Q: What does HSE06//r2SCAN+rVV10 give for the removal of one surface atom as GaF3(g) on GaN(0001) with a 3:4 F:top-layer Ga ratio, after substitution of 5.7 N nm⁻² by 3 F apiece (surface unit cell of 1.05 nm²) (remark: not checked against measurements; a rebuilt layer, which a real surface needn't reach; an upper bound; the polar slab has an unscreened field)?
A: The removal energy of the most easily removed site found, with surface species providing any ligands is 1.39 eV.

Q: What does RPBE//r2SCAN+rVV10 give for the removal of one surface atom as SrCl2(g) on TiO2-terminated tetragonal SrTiO3 (001), originally clean, after adsorbing 9.9 HCl per square nanometre (surface unit cell of 1.21 nm²) (remark: not checked against measurements; a rebuilt layer, which a real surface needn't reach; an upper bound)?
A: The removal energy of the most easily removed site found, with surface species providing any ligands is 2.30 eV.

Q: What does r2SCAN+rVV10 give for the removal of one surface atom as CF2(g) on diamond(100)-(2×1), with one H on each dimer atom, after replacing 15.8 H per nm² by F (surface unit cell of 1.01 nm²) (remark: not checked against measurements; an upper bound)?
A: The removal energy of the most easily removed site found, with surface species providing any ligands is 8.43 eV.

Task: estimate the rev-vdW-DF2//r2SCAN+rVV10 result for the removal of one surface atom as Zr(g) on ZrN(100) surface carrying 14.3 adsorbed oxygen atoms per nm², with no adsorbates beforehand (surface unit cell of 0.84 nm²) (remark: not checked against measurements; a rebuilt layer, which a real surface needn't reach; an upper bound; the slab may be too thin).
Answer: removal energy of the most easily removed site found, with surface species providing any ligands 12.15 eV